Task: estimate the rev-vdW-DF2 result for gray arsenic (space group R-3m, rhombohedral) (under biaxial strain of +2.4% in the (0001) plane).
Answer: total energy per atom referenced to zero strain 9.676 meV atom⁻¹ and mean in-plane stress σ∥ (positive = tensile) 3.166 GPa

Q: What does hybrid DFT (HSE06) give for orthorhombic Mg3TeSe2 (space group Immm, orthorhombic)?
A: The distance from selenium to the furthest atom in its first coordination sphere is 2.824 Å.